## InSb$_2$Se (space group P$\bar{1}$), (0 1 0) facet, slab thickness = 20.9 Å
PBEsol results
surface energy: 0.06 J/m2